Calculated properties

Q: What does r2SCAN meta-GGA give for La3Rh2In3 (C2/m)?
A: The energy below which phonons contribute half of the electrical resistivity at 77 K is 8.7 meV.

Q: What does PBEsol+SOC give for B20 PtGa?
A: The ρ(300 K) is 34.0 uOhm cm.

Q: What does r2SCAN+rVV10 give for In2SiS3 (P-1)?
A: The highest lattice vibrational frequency is 578 cm-1, the highest long-wavelength LO phonon frequency ωLO is 578 cm-1, the average phonon frequency is 195 cm-1, the Debye temperature from the mean phonon frequency is 374 K, the maximum phonon gap is 87 cm-1 and the vibrational zero-point energy is 36.2 meV atom⁻¹.

Q: What does r2SCAN meta-GGA give for B-Ta2O5 (C2/c)?
A: The ε∞ is 5.14, the phonon contribution to the static permittivity is 27.0, the index of refraction (n) is 2.27, the birefringence δ is 0.193, the sub-gap reflectivity R is 0.150 and the electronic dipole polarizability is 11.6 Å³ per formula unit.
In experiments on Ta2O5 (phase not stated), the electronic permittivity is 4.84 (from refractive index squared) and the refractive index is 2.28 (at 400 nm).